DFT-r2SCAN gives 193Ir Mössbauer spectroscopy of Ir2NiSc3 (No. 164) an average Mössbauer isomer shift (IS) referenced to iridium metal of 1.75 mm/s. DFT-r2SCAN gives AlYCO (No. 166) a formation enthalpy of -1.85 eV atom⁻¹. r2SCAN+U gives CuOsF6 (P-1) an average QTAIM charge of Cu of 1.37 e, an average QTAIM charge of Os of 2.46 e and an average QTAIM charge of F of -0.64 e. DFT-r2SCAN gives ZnPdBaGe2 (No. 119) an electric field gradient (EFG) Vzz at barium nuclei of 0.92 ×10²¹ V/m², a quadrupole asymmetry parameter for barium of 0.00, a modulus of the barium nuclear quadrupole coupling e²Qq/h of 5.23 MHz, a position of the highest-frequency peak in the barium NQR spectrum of 2.61 MHz, an electric field gradient (EFG) Vzz at palladium nuclei of 0.64 ×10²¹ V/m² and a quadrupole asymmetry parameter for palladium of 0.00. r2SCAN+rVV10 predicts that K6MnTe4 (P63mc) has an elastic constant C11 of 33.4 GPa, an elastic constant C12 of 14.3 GPa, an elastic constant C13 of 13.1 GPa, an elastic constant C33 of 17.4 GPa and an elastic constant C44 of 9.0 GPa. DFT-r2SCAN gives Ba2HfO4 (Pbam) an electron density-of-states effective mass of 0.66 m0, a Nc at 300 K of 1.4e+19 cm⁻³, a splitting between the lowest and second-lowest conduction bands of 0.46 eV, a mh* of 2.2 m0, a hole DOS effective mass of 3.7 m0 and an effective valence band density of states (300 K) of 1.8e+20 cm⁻³. DFT-r2SCAN gives Sc3Mg2Pt3 (P63/mcm) an average QTAIM charge of Sc of 1.60 e, an average QTAIM charge of Mg of 1.55 e and an average QTAIM charge of Pt of -2.63 e. r2SCAN+rVV10 predicts that 121Sb Mössbauer spectroscopy of BiLa4Sb2 (No. 122) has a Sb Mössbauer isomer shift with respect to InSb of 1.27 mm/s, an e²qQ for Sb of -3.16 mm/s, an electric field gradient (EFG) Vzz at antimony nuclei of 7.22 ×10²¹ V/m² and a quadrupole asymmetry parameter for antimony of 0.25. r2SCAN+U+rVV10 gives VIn2Br6 (No. 146) a calculated lowest direct bandgap of 2.00 eV. DFT-r2SCAN predicts that CuAgPO4 (No. 14) has a per-atom electron population of the occupied Ag(4d) states of 9.9, a silver 4d band centre (filled states only, valence band top at zero) of -1.43 eV, a per-atom electron population of the occupied Cu(3d) states of 9.2, a copper 3d band centre (filled states only, valence band top at zero) of -2.45 eV, a per-atom electron population of the occupied P(3p) states of 1.1 and a phosphorus 3p band centre (filled states only, valence band top at zero) of -6.22 eV. DFT-r2SCAN gives AlGaSc (No. 187) an absorption cross section per particle volume (C_abs/V) for a small sphere immersed in water, 400 to 700 nm of 12 μm²/μm³ and an absorption cross section per particle volume (C_abs/V) for a small sphere immersed in water, 700 to 1350 nm of 4.6 μm²/μm³. r2SCAN+U predicts that Ni2Fe3Ti(PO4)6 (R3) has a magnetic moment of 0.51 Bohr magnetons per atom. DFT-r2SCAN predicts that Au3Pt2Pd2 (No. 12) has an average QTAIM charge of Pd of 0.12 e, an average QTAIM charge of Pt of -0.10 e and an average QTAIM charge of Au of -0.02 e. DFT-r2SCAN predicts that GaPdAgF6 (No. 102) has a per-atom electron population of the occupied Ga(4p) states of 0.5, a gallium 4p band centre (filled states only, valence band top at zero) of -5.86 eV, a per-atom electron population of the occupied F(2p) states of 5.6 and a fluorine 2p band centre (filled states only, valence band top at zero) of -4.56 eV. DFT-r2SCAN predicts that Zn3Au2Mg (No. 71) has an unscreened intraband plasma energy of 6.50 eV, a minimum Drude plasma frequency over polarization directions of 6.01 eV, a position of the lowest plasmon resonance of 10.33 eV, a localised surface plasmon Q factor (−ε1/ε2) for 633 nm light of 0.60, a solar absorptance at zero transmittance of 22 % and a fraction of daylight transmitted by a 10-nm-thick film of 19 %. DFT-r2SCAN predicts that Sn12Ni4Y (No. 204) has a shear modulus of elasticity of 28.9 GPa, a Young's modulus E of 77.6 GPa, a Poisson's ratio ν of 0.34, a D_calc of 7.58 g/cm3, a bulk modulus of elasticity of 81.0 GPa and an AU of 0.90. DFT-r2SCAN predicts that copper thiochromite (CuCr2S4) (No. 62) has a Drude plasma frequency of 1.11 eV, an rms band velocity at the Fermi level of 1.24 ×10⁵ m/s, a product of electrical resistivity ρ and carrier mean free path λ of 53.8 ×10⁻¹⁶ Ω m², a lowest free-carrier plasma energy of 0.89 eV, a largest intraband plasma frequency of 1.28 eV and a resistivity–mean free path product along the best axis of 41.7 ×10⁻¹⁶ Ω m². DFT-r2SCAN predicts that 119Sn Mössbauer spectroscopy of SnLa4CSb (No. 63) has an isomer shift (IS) at the Sn site relative to CaSnO3 or SnO2 of 1.84 mm/s, a quadrupole splitting ΔEQ of Sn of 0.62 mm/s, an electric field gradient (EFG) Vzz at tin nuclei of -7.45 ×10²¹ V/m² and a quadrupole asymmetry parameter for tin of 0.12. DFT-r2SCAN gives Sc6PtGe2Se3 (C2/m) an average QTAIM charge of Sc of 1.64 e, an average QTAIM charge of Pt of -1.90 e, an average QTAIM charge of Ge of -1.85 e and an average QTAIM charge of Se of -1.41 e. DFT-r2SCAN predicts that Au2CuLa8 (No. 12) has an elastic constant C44 of 23.5 GPa, an elastic constant C55 of 13.6 GPa, an elastic constant C66 of 19.7 GPa, an elastic constant C15 of -1.5 GPa, an elastic constant C25 of -1.2 GPa and an elastic constant C35 of -4.9 GPa. DFT-HSE06 gives NbFeRbS3 (No. 11) a calculated E_gap of 0.64 eV. r2SCAN+U shifted to the HSE06 gap predicts that La2CoAlO6 (R-3) has a lowest photon energy with direct absorption coefficient α_dir ≥ 1 μm⁻¹ of 4.23 eV, a calculated absorption onset relative to the band gap of 0.23 eV, a lowest photon energy with direct absorption coefficient α_dir ≥ 10 μm⁻¹ of 4.77 eV, a coefficient of direct absorption for 589 nm light of 0.00 per μm and an ideal solar cell efficiency for a 0.5 μm thick absorber with direct absorption only of 0.0 %. DFT-r2SCAN gives Ga2ZnMn (No. 123) a real part of the dielectric function at 633 nm of -5.1 and an Im(ε) at 633 nm of 33. DFT-r2SCAN gives CuNi2Sc3 (No. 123) an interband ε2 at 0.5 eV of 37, an interband ε2 at 0.75 eV of 26, an interband ε2 at 1 eV of 15, an interband ε2 at 1.25 eV of 9.1, an interband ε2 at 1.5 eV of 5.7 and an interband ε2 at 2 eV of 5.7.